First-principles data

Ti2AlC MAX phase [P63/mmc], Cr substituting for Ti, 1 in 16
functional: DFT-PBEsol
density of states within about 0.4 eV of the Fermi level: 0.421 states/eV per atom

Ti5RhSb2 (101) surface [I4/mcm, No. 140], 9.2 Å thick film
functional: DFT-HSE06
density of states within about 0.2 eV of the Fermi level: 0.630 states/eV per atom